Simulation summary

Formula	Symmetry	Case	Functional	Remark	Substitution energy E_sub [eV]
tetragonal YMn2B2	I4/mmm	Al_B defect, sublattice concentration 1/10	MACE-MPA-0 (machine-learned potential)	-	1.18
trigonal La3RhIn3Si2	P31m	Al_In defect, sublattice concentration 1/9	r2SCAN	-	0.02
cubic Cu3FeSe4	P-43m	Al_Fe defect, sublattice concentration 1/4	PBEsol	-	-0.96
tetragonal HfMoN	P4/nmm	O_N defect, sublattice concentration 1/8	BEEF-vdW	doubtful: it includes the strain energy of another functional's geometry	-1.77
triclinic Ga6AlAs4Sb3	P1	Sn_As defect (site 2 of 4), sublattice concentration 1/8	HSE06	-	1.63
triclinic MgAu8Al2	P-1	Ga_Al defect, sublattice concentration 1/6	HSE06	-	0.60
tetragonal Ba3NiN2O	P4/mmm	As_O defect, sublattice concentration 1/4	r2SCAN+rVV10	-	4.68
AgAlO2	P63/mmc	S substituting for O, 1 in 16	SevenNet-0 (machine-learned potential)	-	3.46
L12 NbRu3	-	Re_Nb defect, sublattice concentration 1/8	PBEsol	doubtful	0.49
cubic PrNi4Cd	F-43m	Ga_Cd defect, sublattice concentration 1/4	SevenNet-l3i5 (machine-learned potential)	-	-0.27
C40 chromium disilicide	-	Hf_Cr defect, sublattice concentration 1/9	r2SCAN+rVV10	-	0.98
orthorhombic La2ScPd4Si3	C222	Ga_Si defect (5-fold site), sublattice concentration 1/9	SCAN+rVV10	doubtful: it includes the strain energy of another functional's geometry	0.22